Computed values

wurtzite AlN (P63mc), Mn incorporated on the Al sublattice, charge 0, spin 2, about C3v symmetry, nucleus: Al with 4 N at 1.86 to 1.90 Å, 3.13 Å from the atom with the most spin, mean of 6 alike
functional: HSE06
remark: the isotropic part lacks core polarization
principal ²⁷Al hyperfine coupling of smallest magnitude: 3.49 MHz
aluminum-27 A-tensor principal value ranked second by magnitude: 3.94 MHz
largest-magnitude principal component of A(²⁷Al): 5.76 MHz

corundum (Al2O3), Zr incorporated on the Al sublattice next to H in an interstitial position, charge +1, spin 1/2, about C1 symmetry, nucleus: Al with 6 O at 1.88 to 1.94 Å and 1 H at 1.95 Å, 1.95 Å from the atom with the most spin
functional: HSE06
remark: this charge is never the stable one; the isotropic part lacks core polarization
principal ²⁷Al hyperfine coupling of smallest magnitude: -12.8 MHz
aluminum-27 A-tensor principal value ranked second by magnitude: -14.8 MHz
largest-magnitude principal component of A(²⁷Al): -15.0 MHz